Calculated properties

We ran PBE+D3(BJ) on indium digermanate [Fd-3m] and found that its directionally averaged hole effective mass (harmonic mean) is 1.766 m0.